First-principles data

| formula | symmetry | theory | linear-in-k spin-splitting parameter of the conduction band edge from HSE06 [eV Å] | Rashba character of the spin texture around the conduction band minimum in HSE06 [%] | valence-band-edge valley splitting calculated with HSE06 [meV] | difference between the minimum direct gap and the fundamental gap (HSE06+SOC) [eV] |
|---|---|---|---|---|---|---|
| CdCuLiSiSe4 | I-4, No. 82 | HSE06 with spin-orbit coupling | 0.02 | 0.00 | 0.000 | 0.00 |